{"compound": "tetragonal Hf5BN4", "space_group": "I4/m", "system": "C_N defect, 1 out of 12", "method": "r²SCAN+D3(BJ)", "DOS near EF (about ±0.4 eV) [states/eV per atom]": 0.219}
{"compound": "H-type La2Si2O7", "system": "V_La (q = 0) defect (site 1 of 4), supercell size: 44 atoms, reference: pure elements", "method": "HSE06", "remark": "doubtful: it includes the strain energy of another functional's geometry", "formation energy E_f [eV]": 16.27}
{"compound": "orthorhombic Ga3N2P", "space_group": "Imm2", "system": "(100) surface, thickness t = 6.8 Å", "method": "r²SCAN+D3(BJ)", "electron affinity (EA) [eV]": 3.71}
{"compound": "hexagonal ScNi5", "space_group": "P6/mmm", "system": "Mn_Ni defect (6-fold site), 6.67% Mn doping", "method": "PBEsol", "DOS near EF (about ±0.4 eV) [states/eV per atom]": 1.094, "spin polarisation near the Fermi level [%]": -15.76, "cell spin magnetic moment [μB]": 6.614, "maximum spin magnetic moment on a single atom [μB]": 3.047}
{"compound": "β-Y2Si2O7", "system": "Pb_Si defect, 1 out of 6", "method": "PET-OMat-S (machine-learned potential)", "substitution energy E_sub [eV]": 7.64}
{"compound": "tetragonal BaPbCa2Te4", "space_group": "P4/mmm", "method": "WC", "remark": "doubtful: it includes the strain energy of another functional's geometry", "enthalpy of mixing ΔH_mix from the P4/mmm end members BaCaTe2 and PbCaTe2 [meV per atom]": 16.84}
{"compound": "cubic PtRh3Al4", "space_group": "Im-3m", "method": "RPA@r²SCAN", "enthalpy of formation [eV/atom]": -1.04}
{"compound": "CoPbO6At", "space_group": "P312", "system": "neutral F interstitial, 27-atom cell", "method": "HSE06", "remark": "doubtful: the moment doesn't fit the electron count, so bands are partly filled on this k-mesh", "calculated width of the largest electronic gap close to EF [eV]": 1.272, "calculated energy gap between occupied and unoccupied states [eV]": 0.000, "cell spin magnetic moment [μB]": 0.750, "maximum spin magnetic moment on a single atom [μB]": 0.057}
{"compound": "tetragonal Ba2AuSb", "space_group": "P4/mmm", "system": "La_Ba defect, 1 out of 16", "method": "PBEsol", "DOS near EF (about ±0.4 eV) [states/eV per atom]": 0.395}
{"compound": "Ta2Pd9Au", "space_group": "P4/mmm", "system": "neutral Au-on-Ta antisite, 24-atom cell, from the pure elements", "method": "PBEsol", "remark": "doubtful", "formation energy E_f [eV]": 2.08}
{"compound": "cubic Co2FeAl", "space_group": "Fm-3m", "system": "Mn_Co defect, 1 out of 16", "method": "r²SCAN+rVV10", "DOS near EF (about ±0.4 eV) [states/eV per atom]": 0.290, "spin polarisation near the Fermi level [%]": 19.80, "cell spin magnetic moment [μB]": 44.01, "maximum spin magnetic moment on a single atom [μB]": 3.338}
{"compound": "cubic PtGaGe", "space_group": "F-43m", "system": "(110) surface, thickness t = 8.4 Å", "method": "HSE12s+SOC", "remark": "doubtful", "DOS near EF (about ±0.2 eV) [states/eV per atom]": 0.467}
{"compound": "monoclinic Rb2TeO2F4", "space_group": "C2/m", "method": "PBEsol", "remark": "without LO-TO splitting", "ω_max(Γ) [cm-1]": 812}
{"compound": "SrNiSi2", "space_group": "R3m", "system": "neutral H interstitial, 32-atom cell, from the pure elements", "method": "r²SCAN+SOC", "formation energy E_f [eV]": -0.30}
{"compound": "antiperovskite Ca3GeN", "system": "Si_Ge defect, 1 out of 8", "method": "r2SCAN", "DOS near EF (about ±0.4 eV) [states/eV per atom]": 0.641}
{"compound": "CeCoC2", "space_group": "Cc", "system": "(010) surface, 10.4 Å film", "method": "PBEsol", "calculated energy gap [eV]": 0.00}